cubic Zn5La (F-43m) by BEEF-vdW -> density of electronic states g(E) within roughly 0.2 eV on either side of the Fermi level 0.481 states/eV per atom
rock salt columbium carbide, -1.6% isotropic strain within the (110) plane by HSE06 hybrid DFT -> density of electronic states g(E) within roughly 0.2 eV on either side of the Fermi level 0.286 states/eV per atom, average v_F 10.24 10⁵ m/s